Calculated properties

r2SCAN predicts that BaB2C2 (I4/mcm, No. 140) has a ρ_calc of 4.57 g/cc, an atomisation energy per atom of 6.23 eV atom⁻¹ and a density of states at the Fermi energy of 0.036 per eV per atom.